crystal; symmetry; system; functional; remark; ħω_min of the three S normal modes (frozen host) [meV]; second-lowest of the three local vibrational mode energies of S (host atoms fixed) [meV]; highest vibrational mode energy ħω of S (host atoms fixed) [meV]
Ni3Al; Pm-3m; interstitial S, most stable site, S next to 6 Ni; r2SCAN meta-GGA; run without spin, though r2SCAN would give the crystal moments; 60; 60; 60